Simulation summary

| Crystal | Case | Method | Remark | Result |
|---|---|---|---|---|
| a-InGaZnO₄ cooled at a rate of 3 × 10¹² K/s | O atom (bonded to 1 Ga and 2 Zn; 2.87 Å from the defect) at an O vacancy holding one H (charge +1; as H on metal; the missing O was bonded to 1 Ga and 3 Zn; nearest metals Ga at 1.8 Å, Zn at 1.9 Å, Zn at 2.9 Å, Zn at 3.1 Å and Ga at 3.3 Å) | LAK on r2SCAN geometries | such values missed their lab check; a learned potential made the glass; includes a lasting rearrangement of the glass | ¹⁷O quadrupolar coupling constant C_Q 4.89 MHz |
| amorphous gallium-zinc oxide (1:5 Ga:Zn) | O atom (neighbours Zn at 1.84 Å (which has 3 O), Zn at 1.89 Å (4 O), Zn at 1.94 Å (4 O); 2.89 Å from the defect) at an O vacancy (charge 0; the missing O was bonded to 1 Ga and 2 Zn; nearest metals Ga at 1.6 Å, Zn at 1.7 Å, Zn at 2.4 Å, Zn at 2.8 Å and Zn at 2.8 Å) | r²SCAN | such values missed their lab check; a learned potential made the glass | ¹⁷O quadrupolar coupling constant C_Q 4.12 MHz; η (EFG) 0.36 |
| amorphous oxide with a metal composition of In:Ga:Zn = 4:2:3 | O atom (bonded to 2 In and 2 Ga; 3.52 Å from the defect) at an O vacancy holding two H (charge +2; as one H on metal and a hydroxyl; the missing O was bonded to 3 In and 1 Zn; nearest metals In at 2.0 Å, Zn at 2.1 Å, In at 2.3 Å, In at 2.7 Å and Ga at 3.1 Å) | r²SCAN | such values missed their lab check; a learned potential made the glass | ¹⁷O quadrupolar coupling constant C_Q 3.12 MHz; η (EFG) 0.62 |